Simulation summary

1. Cs2SeS [P31m], (10-10) surface plane: r2SCAN meta-GGA (remark: perhaps lowered by a distortion) surface energy 0.23 J m-2
2. Ir3Ge7 [Im-3m], (110) surface plane: r2SCAN meta-GGA surface energy 1.16 J m-2
3. Bi3Ca2Ba2 [C2/m], (10-1) surface plane: r²SCAN+rVV10 surface energy 0.50 J m-2
4. Zr8Mg [Cmcm], (131) surface plane: r2SCAN meta-GGA surface energy 1.80 J m-2
5. fcc Th, (111) surface plane: r²SCAN+rVV10 surface energy 1.34 J m-2
6. Zn7CdAg16Si8Se32 [I-4], (101) surface plane: r2SCAN meta-GGA surface energy 0.31 J m-2
7. Cu2CdSnSeS3 [Cm], (001) surface: r²SCAN+rVV10 surface energy 0.46 J m-2
8. AlAu3Cu4 [P4/mmm], (113) surface plane: r2SCAN meta-GGA surface energy 1.25 J m-2